First-principles data

PBE predicts that Sc5GaN6 (C2/m) has a minimum optical phonon frequency ω_min at the Γ point (imaginary modes negative) of 90.99 cm⁻¹.